Computed values

Q: What does PBEsol (partly with r²SCAN force constants) + T-matrix and Boltzmann transport give for Zr-site B (BZr) in m-ZrO2 (charge state -1, off-site B (interstitial–vacancy-like), free-carrier scattering neglected, defect concentration 1×10²⁰ cm⁻³, directionally averaged) (remark: the same calculation in r2SCAN missed its lab check on dopants that give free carriers; the host's anharmonic force constants fit less well than usual)?
A: The lattice thermal conductivity at 300 K (with only the defect's mass change) is 10.3 W/(m K).

Q: What does HSE06 (partly with r²SCAN force constants) + T-matrix and Boltzmann transport give for Ca on Zn's site in ZnInGaO4 [R3m] (ordered model, neutral, 1e20 defects/cm³, averaged over directions) (remark: the same calculation in r2SCAN missed its lab check; the real, disordered material conducts heat much less well)?
A: The lattice thermal conductivity at 300 K (free paths limited by boundaries to 20 nm) is 5.54 W/(m K), the lattice thermal conductivity at 300 K (free paths limited by boundaries to 100 nm) is 9.77 W/(m K) and the lattice thermal conductivity at 300 K (free paths limited by boundaries to 1000 nm) is 16.4 W/(m K).

Q: What does HSE06 (partly with r²SCAN force constants) + T-matrix and Boltzmann transport give for a substitutional La impurity (LaC) in cubic diamond (C) (+1 charge state, 1 × 10²⁰ defects per cm³, excluding phonon scattering by free carriers) (remark: the same calculation in r2SCAN missed its lab check on dopants that give free carriers; from a small supercell, whose images affect the defect strongly)?
A: The lattice thermal conductivity at 300 K (with only the defect's mass change) is 548 W/(m K) and the lattice thermal conductivity at 300 K (with only the defect's force-constant change) is 899 W/(m K).

Task: estimate the HSE06 (partly with r²SCAN force constants) + T-matrix and Boltzmann transport result for the Cu interstitial (Cu_{i}) in GaAs (+1 charge state, 1 × 10²⁰ defects per cm³, excluding phonon scattering by free carriers) (remark: the same calculation in r2SCAN missed its lab check on dopants that give free carriers; the defect's scattering is probably a little low; rough, as it relaxed to another structure than r2SCAN's; that move may be an artifact of one k-point).
Answer: lattice thermal conductivity at 300 K (free paths limited by boundaries to 20 nm) 5.55 W/(m K), lattice thermal conductivity at 300 K (free paths limited by boundaries to 100 nm) 10.3 W/(m K) and lattice thermal conductivity at 300 K (free paths limited by boundaries to 1000 nm) 16.3 W/(m K)

Q: What does HSE06 (partly with r²SCAN force constants) + T-matrix and Boltzmann transport give for N on O's site in wurtzite BeO [P63mc] (neutral, 1 unpaired electron, 1e20 defects/cm³, averaged over directions) (remark: the same calculation in r2SCAN missed its lab check; leaves out scattering by the defect's spin or reorientation)?
A: The lattice thermal conductivity at 300 K (with only the defect's mass change) is 377 W/(m K) and the lattice thermal conductivity at 300 K (with only the defect's force-constant change) is 219 W/(m K).

Q: What does PBEsol (partly with r²SCAN force constants) + T-matrix and Boltzmann transport give for Y on Al's site in zinc-blende AlP [F-43m] (neutral, 1e20 defects/cm³) (remark: the same calculation in r2SCAN missed its lab check; from a small supercell, whose images affect the defect strongly)?
A: The lattice thermal conductivity at 300 K (with only the defect's mass change) is 45.9 W/(m K) and the lattice thermal conductivity at 300 K (with only the defect's force-constant change) is 41.7 W/(m K).

Task: estimate the r²SCAN + T-matrix and Boltzmann transport result for C-site Ga (GaC) in 4H-SiC [P63mc] (4H structure, defect on C_h with net charge +2 and 3 unpaired electrons, carrier scattering not included, 1e20 defects per cm³) (remark: this method missed its lab check on dopants that give free carriers; the defect's scattering is probably a little low; leaves out scattering by the defect's spin or reorientation).
Answer: lattice thermal conductivity at 300 K (perpendicular to c) 173 W/(m K) and lattice thermal conductivity at 300 K (along c) 153 W/(m K)

Q: What does PBEsol (partly with r²SCAN force constants) + T-matrix and Boltzmann transport give for In-site Cd (CdIn) in InP (-1 charge state, 1 × 10²⁰ defects per cm³, excluding phonon scattering by free carriers) (remark: the same calculation in r2SCAN missed its lab check on dopants that give free carriers; the defect's scattering is probably a little low)?
A: The lattice thermal conductivity at 300 K (free paths limited by boundaries to 20 nm) is 4.19 W/(m K), the lattice thermal conductivity at 300 K (free paths limited by boundaries to 100 nm) is 10.2 W/(m K) and the lattice thermal conductivity at 300 K (free paths limited by boundaries to 1000 nm) is 23.2 W/(m K).

Task: estimate the r²SCAN + T-matrix and Boltzmann transport result for Ga-site Ni (NiGa) in monoclinic Ga2O3 (octahedral Ga site, charge -1, 2 unpaired electrons, no free-carrier scattering, 1e20 defects/cm³, axes b < c < a) (remark: this method missed its lab check on dopants that give free carriers; the defect's scattering is probably a little low; leaves out scattering by the defect's spin or reorientation).
Answer: lattice thermal conductivity at 300 K (along a) 14.0 W/(m K), lattice thermal conductivity at 300 K (along b) 22.5 W/(m K) and lattice thermal conductivity at 300 K (perpendicular to a and b) 18.1 W/(m K)

Task: estimate the HSE06 (partly with r²SCAN force constants) + T-matrix and Boltzmann transport result for interstitial H in alpha-Al2O3 [R-3c] (charge -1, no free-carrier scattering, 1e20 defects/cm³, averaged over directions) (remark: the same calculation in r2SCAN missed its lab check on dopants that give free carriers; the defect's scattering is probably a little low).
Answer: lattice thermal conductivity at 300 K (with only the defect's force-constant change, as if it had no mass) 32.2 W/(m K)

Q: What does r²SCAN + T-matrix and Boltzmann transport give for Al-site Sb (SbAl) in AlAs (electrically neutral, 1x10^20 defects/cc) (remark: this method missed its lab check)?
A: The lattice thermal conductivity at 300 K (with only the defect's mass change) is 41.0 W/(m K) and the lattice thermal conductivity at 300 K (with only the defect's force-constant change) is 26.9 W/(m K).

Task: estimate the PBEsol (partly with r²SCAN force constants) + T-matrix and Boltzmann transport result for a substitutional Si impurity (SiGe) in Ge (electrically neutral, 1x10^20 defects/cc) (remark: the same calculation in r2SCAN missed its lab check; the host's gap nearly or wholly closes in this functional).
Answer: lattice thermal conductivity at 300 K (with only the defect's mass change) 45.9 W/(m K) and lattice thermal conductivity at 300 K (with only the defect's force-constant change) 49.3 W/(m K)

Q: What does r²SCAN + T-matrix and Boltzmann transport give for S on O's site in MgO [Fm-3m] (neutral, 1e20 defects/cm³) (remark: this method missed its lab check)?
A: The lattice thermal conductivity at 300 K (with only the defect's mass change) is 51.1 W/(m K) and the lattice thermal conductivity at 300 K (with only the defect's force-constant change) is 42.2 W/(m K).

Task: estimate the HSE06 (partly with r²SCAN force constants) + T-matrix and Boltzmann transport result for Ga on Al's site in AlSb [F-43m] (neutral) (remark: the same calculation in r2SCAN missed its lab check).
Answer: lattice thermal conductivity at 300 K (1e17 defects/cm³) 68.6 W/(m K), lattice thermal conductivity at 300 K (1e18 defects/cm³) 68.3 W/(m K), lattice thermal conductivity at 300 K (1e19 defects/cm³) 65.4 W/(m K), lattice thermal conductivity at 300 K (1e20 defects/cm³) 49.2 W/(m K) and lattice thermal conductivity at 300 K (1e21 defects/cm³) 23.3 W/(m K)

Q: What does HSE06 (partly with r²SCAN force constants) + T-matrix and Boltzmann transport give for As on B's site in zinc-blende BP [F-43m] (neutral, 1e20 defects/cm³) (remark: the same calculation in r2SCAN missed its lab check; rough, as its electronic state depends on the k-points; the force constants are rough)?
A: The lattice thermal conductivity at 300 K (with only the defect's mass change) is 183 W/(m K) and the lattice thermal conductivity at 300 K (with only the defect's force-constant change) is 186 W/(m K).

Task: estimate the HSE06 (partly with r²SCAN force constants) + T-matrix and Boltzmann transport result for In-site Zn (ZnIn) in bixbyite In2O3 (1 × 10²⁰ cm⁻³ defects in the -1 charge state on C2 indium sites, excluding phonon scattering by free carriers) (remark: the same calculation in r2SCAN missed its lab check on dopants that give free carriers; the defect's scattering is probably a little low).
Answer: lattice thermal conductivity at 300 K (with only the defect's force-constant change) 11.8 W/(m K)

Q: What does PBEsol (partly with r²SCAN force constants) + T-matrix and Boltzmann transport give for O on N's site in β-Si3N4 [P63/m] (2c (on the threefold axis) N site, charge +1, no free-carrier scattering, 1e20 defects/cm³) (remark: the same calculation in r2SCAN missed its lab check on dopants that give free carriers; the defect's scattering is probably a little low; this method makes the pure crystal's conductivity far too high)?
A: The lattice thermal conductivity at 300 K (perpendicular to c) is 104 W/(m K) and the lattice thermal conductivity at 300 K (along c) is 241 W/(m K).

Q: What does PBEsol (partly with r²SCAN force constants) + T-matrix and Boltzmann transport give for the hafnium monovacancy (V_Hf) in baddeleyite-type HfO2 (q = -4, defect density 1×10²⁰ cm⁻³, without phonon-carrier scattering, orientational average) (remark: the same calculation in r2SCAN missed its lab check on dopants that give free carriers; the defect's scattering is probably a little low; the change in the bonds probably reaches beyond the atoms calculated; the host's anharmonic force constants fit less well than usual; a lower structure may have been missed; this charge state may not be the stable one)?
A: The lattice thermal conductivity at 300 K (free paths limited by boundaries to 20 nm) is 3.97 W/(m K), the lattice thermal conductivity at 300 K (free paths limited by boundaries to 100 nm) is 5.41 W/(m K) and the lattice thermal conductivity at 300 K (free paths limited by boundaries to 1000 nm) is 7.15 W/(m K).

Q: What does HSE06 (partly with r²SCAN force constants) + T-matrix and Boltzmann transport give for the Zn interstitial (Zn_{i}) in cubic BAs (+2 charge state, 1 × 10²⁰ defects per cm³, excluding phonon scattering by free carriers) (remark: the same calculation in r2SCAN missed its lab check on dopants that give free carriers)?
A: The lattice thermal conductivity at 300 K (with only the defect's force-constant change, as if it had no mass) is 186 W/(m K).

Task: estimate the PBEsol (partly with r²SCAN force constants) + T-matrix and Boltzmann transport result for the H interstitial (H_{i}) in GaP (q = +1, no scattering by free electrons or holes) (remark: the same calculation in r2SCAN missed its lab check on dopants that give free carriers; the defect's scattering is probably a little low; rough, as an atom is too loosely held to be harmonic).
Answer: lattice thermal conductivity at 300 K (1e17 defects/cm³) 95.6 W/(m K), lattice thermal conductivity at 300 K (1e18 defects/cm³) 87.1 W/(m K), lattice thermal conductivity at 300 K (1e19 defects/cm³) 61.2 W/(m K), lattice thermal conductivity at 300 K (1e20 defects/cm³) 29.4 W/(m K) and lattice thermal conductivity at 300 K (1e21 defects/cm³) 10.0 W/(m K)

Task: estimate the r²SCAN + T-matrix and Boltzmann transport result for the N interstitial (N_{i}) in Si (charge 0, 1 unpaired e⁻, defect conc. 1E20/cm³) (remark: this method missed its lab check; leaves out scattering by the defect's spin or reorientation).
Answer: lattice thermal conductivity at 300 K (with only the defect's force-constant change, as if it had no mass) 104 W/(m K)

Task: estimate the HSE06 (partly with r²SCAN force constants) + T-matrix and Boltzmann transport result for Ge-site As (AsGe) in tetragonal GeO2 (q = +1, defect density 1×10²⁰ cm⁻³, without phonon-carrier scattering, orientational average) (remark: the same calculation in r2SCAN missed its lab check on dopants that give free carriers; the change in the bonds probably reaches beyond the atoms calculated).
Answer: lattice thermal conductivity at 300 K (with only the defect's mass change) 52.4 W/(m K)

Q: What does r²SCAN + T-matrix and Boltzmann transport give for Ge-site Ni (NiGe) in zinc-blende GeSi [F-43m] (ordered approximant, 1×10²⁶ neutral defects/m³) (remark: this method missed its lab check; rough, as its electronic state depends on the k-points; the real, disordered material conducts heat much less well)?
A: The lattice thermal conductivity at 300 K (free paths limited by boundaries to 20 nm) is 7.15 W/(m K), the lattice thermal conductivity at 300 K (free paths limited by boundaries to 100 nm) is 13.1 W/(m K) and the lattice thermal conductivity at 300 K (free paths limited by boundaries to 1000 nm) is 18.1 W/(m K).

Task: estimate the PBEsol (partly with r²SCAN force constants) + T-matrix and Boltzmann transport result for an erbium substitutional on tin in cassiterite (SnO2) (charge -1, no free-carrier scattering, 1e20 defects/cm³, averaged over directions) (remark: the same calculation in r2SCAN missed its lab check on dopants that give free carriers; the defect's scattering is probably a little low).
Answer: lattice thermal conductivity at 300 K (free paths limited by boundaries to 20 nm) 9.53 W/(m K), lattice thermal conductivity at 300 K (free paths limited by boundaries to 100 nm) 16.4 W/(m K) and lattice thermal conductivity at 300 K (free paths limited by boundaries to 1000 nm) 24.0 W/(m K)